DFT results

Calculations on TaSrNaS₄ (P2₁/m) with r2SCAN+rVV10 yield an energy separation between the two highest valence bands of 0.15 eV.